Formula & Space group & Case & Functional & Remark & Substitution energy [eV] \\
\hline
gallium aluminum antimonide (GaAl5Sb6) & R3 & gallium-site mercury, substituted fraction x = 1/4 & optB88-vdW & doubtful: it includes the strain energy of another functional's geometry & 1.06 \\
Nb2W2SeTe7 & P3m1 & Bi substituting for Te (site 6 of 7), 1 in 21 & HSE06 hybrid DFT & doubtful: it includes the strain energy of another functional's geometry & 1.48 \\
titanium oxide (Ti4O5) & I4/m & oxygen-site bromine (4-fold site), substituted fraction x = 1/20 & HSE06 hybrid DFT & - & 5.00 \\
ordered Sn0.5Ge6.5C & Cm & germanium-site aluminum (site 1 of 13), substituted fraction x = 1/39 & r2SCAN meta-GGA & - & 0.11 \\
hafnium zinc nitride (Hf4ZnN3) & P6_3/mmc & zinc-site cobalt, substituted fraction x = 1/6 & BEEF-vdW & doubtful: it includes the strain energy of another functional's geometry & 0.69 \\
alpha-Zn3P2 & - & zinc-site titanium (site 1 of 3), substituted fraction x = 1/24 & DFT-LDA & doubtful: it includes the strain energy of another functional's geometry & -0.60 \\
WCr4Ga intermetallic & F-43m & gallium-site cadmium, substituted fraction x = 1/4 & r2SCAN-L & - & 1.28 \\
Sb4 Te3 & R-3m & antimony-site calcium (6-fold site), substituted fraction x = 1/16 & r2SCAN meta-GGA & - & -3.35 \\
ordered Mg0.375Zn0.625S & P3m1 & sulfur-site arsenic (site 5 of 8), substituted fraction x = 1/24 & HSE06 hybrid DFT & doubtful: it includes the strain energy of another functional's geometry & 3.76 \\
MnGaGe & P4/nmm & Re substituting for Mn, 1 in 8 & AM05 & doubtful: it includes the strain energy of another functional's geometry & -0.07 \\
SnGeBi4Te8 & - & Pb substituting for Bi (site 2 of 2) in a sheet, 1 in 8 & r2SCAN+rVV10 & doubtful & 0.07 \\
N1 O1 Zr6 & R-3 & nitrogen-site arsenic, substituted fraction x = 1/4 & r2SCAN+SOC & - & 2.97 \\